Simulation summary

compound, space group, method, result
RbPt2Br5, C2/c, HSE06, calculated energy gap 2.08 eV
TlSbSeS, Pm, r²SCAN+rVV10, enthalpy of formation -0.39 eV/atom
TiRhGe, Pnma, r2SCAN, enthalpy of formation -0.82 eV/atom
Li3TaS4, Pmn21, DD-r²SCANH with spin-orbit coupling, DD-r2SCANH minimum direct gap minus fundamental gap 0.05 eV